monoclinic LaO6TaTi (C2) by r2SCAN with spin-orbit coupling -> valley splitting of the valence edge in r2SCAN 19 meV